First-principles data

| crystal | system | theory | remark | activation energy from the adsorbed state [eV] | ΔE$_{TS}$ (vs. separated reactants) [eV] | overall reaction barrier, taken as the largest uphill energy difference from any earlier to any later state [eV] |
|---|---|---|---|---|---|---|
| clean α-quartz SiO$_2$(0001) terminated with Si–O–Si bridges | reaction AlMe3 → AlMe2* + Me* (dissociative adsorption), 1.44 nm² cell | r2SCAN+rVV10 | this method missed its lab check on barriers; may be largely strain | 2.11 | 1.54 | 2.11 |